## BaSrCl4 (R-3m), (11-20) surface, 7.5 Å film
PBEsol+D3(BJ) results
VBM depth below vacuum: 5.93 eV

## monoclinic InAlTe3 (P2_1/c), (010) slab, 12.2 Å thick
r2SCAN+D4 results
VBM depth below vacuum: 5.75 eV

## monoclinic Mg2CdHgSe4 (Cm), (010) slab, 4.3 Å thick
GGA-PBEsol results
VBM depth below vacuum: 5.97 eV

## rhombohedral GeHfO3 (R3m), (11-20) slab, 11.5 Å thick
rev-vdW-DF2 results
VBM depth below vacuum: 5.75 eV

## orthorhombic BaPdS2 (Cmcm), (110) slab, 11.3 Å thick
GGA-PBEsol results
VBM depth below vacuum: 3.36 eV

## LiSnS2 (R-3m), (10-10) surface, 8.7 Å film
r²SCAN results
VBM depth below vacuum: 5.15 eV

## In4GaAs5 (I-4), (100) surface, 9.5 Å film
HSE results
VBM depth below vacuum: 4.90 eV

## monoclinic ordered Sn0.5Ge0.25Si0.25 (P2_1/m), (001) slab, 20.9 Å thick hydrogen-passivated film
PBEsol+D3(BJ) results
VBM depth below vacuum: 4.21 eV